Calculated properties

[r2SCAN] SrMg4Pd [Pmma]: calculated energy band gap = 0.00 eV
[the study of adsorption in HSE06 (starting from r2SCAN's structures)] K2AuHg [P21/m], (10-1) surface: ΔE_H* (HSE06) = 0.19 eV
[HSE06 (on a learned potential's structures, which DFT didn't relax again where its forces were small, with any size correction from that potential's own relaxations, and in HSE06's lattice)] HfO2 [Pbcn], ion: H, by: interstitial, directions: 3: energy barrier for interstitial hydrogen migration in three dimensions with the HSE06 hybrid functional = 1.001 eV
[r2SCAN] orthorhombic Al₂CoY [Cmcm]: net magnetization = 0.00 μB per atom
[HSE06] tetragonal ordered PbZr₀.₅Ti₀.₅O₃ [P4mm]: ΔE_f = -2.45 eV/atom
[the study of adsorption in BEEF-vdW (on RPBE's structures)] cubic RuTcZr₂ [Fm3̄m], (1 1 0) slab: standard deviation of the hydrogen adsorption energy over the BEEF-vdW ensemble = 0.06 eV
[r2SCAN] orthorhombic AlGaMgO₄ [Imma]: D_calc = 4.55 g/cc, energy above the convex hull of competing phases = 18 meV per atom, cohesive energy = 5.61 eV/atom
[r2SCAN] hexagonal Ru₅Ni [P6̄2m]: calculated energy band gap = 0.00 eV
[r2SCAN] trigonal AuMgLaP₂ [P3m1]: D_calc = 6.44 g/cc, energy above the convex hull of competing phases = -13 meV per atom, cohesive energy = 4.24 eV/atom
[r2SCAN] tetragonal MgLaGeSi [I4₁/amd]: K_0 = 72 GPa
[r2SCAN] triclinic W₁₂Al₇PtO₄₈ [P1]: K_0 = 36 GPa
[r2SCAN] hexagonal MoTi₂B₆ [P6/mmm]: elongation of the equilibrium crystal shape = 1, flatness of the equilibrium crystal shape = 1.05, dominant facet family's share of the equilibrium crystal shape (ECS) area = 95 %, Wulff-shape surface energy Σγ_hkl A_hkl/ΣA_hkl = 2.359 J/m2, E_f of a 5 nm nanoparticle = -0.693 eV/atom, equilibrium morphology sphericity = 0.90